DFT results

Compound & System & Functional & Remark & Result \\
\hline
gaseous Ga(NMe2)(OiPr)2 & - & PBE0-D3(BJ) & - & dipole moment 1.47 D; HOMO energy -6.27 eV; calculated HOMO-LUMO gap 5.88 eV; zero-point energy 731.2 kJ/mol; standard entropy at 298 K 555 J/(mol K); harmonic wavenumber of the strongest infrared band 2978 cm-1 \\
β-Si₃N₄(0001) with surface group densities of 6.0 nm⁻² (OH) and 6.0 nm⁻² (NH) & reaction O-H* + MoCl5 → O-MoCl4* + HCl at a full inhibitor layer of (dimethylamino)trimethylsilane (bound by SiMe3(NMe2) + H* → SiC3H9* + C2H7N; 2.0 per nm²), less one molecule per cell,, 1.50 nm² cell, gas at 10 Pa & transition-state theory on HSE06-D3(BJ)//r²SCAN+rVV10 & not checked against measurements; from a constrained structure, not a true saddle; the slab has a lower form; with estimated vibrations & log10 of the net rate per site in s⁻¹, ignoring competing reactions (250 °C) 0.5; log10 of the net rate per site in s⁻¹, ignoring competing reactions (400 °C) 0.8; log10 of the net rate per site in s⁻¹, ignoring competing reactions (550 °C) 0.6 \\